First-principles data

HSE06 gives calcium indate in Pnma, #62 a net spin moment of 0.0 Bohr magnetons per atom. r2SCAN+rVV10 predicts that InSc3O in Pm-3m, #221 has a net spin moment of 0.0 Bohr magnetons per atom. r2SCAN+rVV10 gives Tl2P2S6 in Immm, #71 a net spin moment of 0.0 Bohr magnetons per atom. r2SCAN gives InSc2Te in P6_3/mmc, #194 a net spin moment of 0.0 Bohr magnetons per atom. r2SCAN+rVV10 gives GeAs2S6 in R3, #146 a net spin moment of 0.0 Bohr magnetons per atom. r2SCAN+rVV10 predicts that NaRbO in P4/nmm, #129 has a net spin moment of 0.0 Bohr magnetons per atom. r2SCAN predicts that HfTi5N6 in C2/m has a net spin moment of 0.0 Bohr magnetons per atom. LDA gives alpha-BiLi a net spin moment of 0.0 Bohr magnetons per atom. r2SCAN+rVV10 gives TmKS2 in R-3m, #166 (remark: 4f moments left out) a net spin moment of 0.0 Bohr magnetons per atom. r2SCAN gives InAl2P3 in Cmc21 a net spin moment of 0.0 Bohr magnetons per atom. HSE06+D3 predicts that wurtzite-stannite copper zinc silicon selenide has a net spin moment of 0.0 Bohr magnetons per atom. r2SCAN+rVV10 predicts that YScB2O6 in R-3, #148 has a net spin moment of 0.0 Bohr magnetons per atom.